| Crystal | Space group | Theory | Result | experiment |
|---|---|---|---|---|
| ordered Ga$_{0.5}$Al$_{0.5}$BN$_{2}$ | No. 25 | rVV10 | a-axis lattice constant 2.797 angstrom; b-axis lattice constant 6.368 angstrom; lattice constant c 5.059 angstrom; volumetric mass density 3.213 g cm⁻³; mean nearest-neighbor separation 1.547 angstrom | - |
| ZrSi$_{2}$C$_{3}$ | No. 186 | SevenNet-0 (machine-learned potential) | bulk modulus B$_{0}$ 195 GPa | - |
| HfSiO4 | C2 | PBEsol | computed E$_{g}$ 4.6 eV | HfSiO4 (amorphous): band gap 6.0 eV |
| ordered ZnIn$_{0.5}$Al$_{1.5}$O$_{4}$ | No. 166 | PBEsol | ΔE$_{f}$ -2.4 eV atom⁻¹ | - |